DFT results

Q: What does RPBE//rev-vdW-DF2 give for AlH(CH3)2* dissociation to AlH(CH3)* + CH3* on Al3Ta(110)-Al (remark: this method puts whole depositions too far uphill)?
A: The reaction energy with each species adsorbed separately is 0.15 eV.

Task: estimate the r2SCAN result for an O atom (bonded to 3 In; 3.92 Å from the defect) at an O vacancy holding one H (charge -1; as H on metal; the missing O was bonded to 2 In and 1 Ga; nearest metals Ga at 1.7 Å, In at 1.8 Å, In at 2.2 Å, Ga at 3.3 Å and Zn at 3.5 Å) in InGaZnO4 (amorphous, quench rate = 3 K/ps) (remark: not checked against measurements; a learned potential made the glass; it may ionize in a larger cell; metals trap two of the electrons, and in HSE06 such forms are almost never as stable as charge +1; without the cell's charged background, about 0.2 eV higher per unit of positive charge; with the core hole its sign may differ).
Answer: initial-state contribution to the O 1s binding energy shift from the average over O atoms in the defect-free film -0.75 eV and O 1s BE shift (initial state only, same atom, defective minus pristine) -0.03 eV